DFT results

Crystal, System, Theory, Cl-Ge distance at the transition state (a bond that the reaction forms) [Å], Si-Cl distance at the transition state (a bond that the reaction breaks) [Å], Lower bound on the transition state's imaginary frequency [cm-1]
"otherwise clean Si(001)-2×1, with its top layer of Ge", "reaction SiCl2* → SiCl* + Cl* (decomposition of an adsorbed fragment; the group's Cl moves to a surface Ge atom that is two bonds from its site) bridging the two atoms of one dimer (Ge and Ge), 2.36 nm² cell", r2SCAN+rVV10, 2.34, 2.78, 101